Calculated properties

When Ge on the O site (Ge_O) (site 3 of 3) in CaV2O6 (C2/m) (1 of 18 replaced) is calculated with r²SCAN (remark: doubtful), the volume change per atom is 5.535 %. We ran r²SCAN+D3(BJ) on a neutral In antisite on the Ga site (In_Ga) (site 1 of 2) in ordered BaIn0.5Ga1.5 (Fmmm) (24 atoms/cell) and found that its near-Fermi-level density of states (DOS, window half-width ≈ 0.4 eV) is 0.546 states/eV per atom.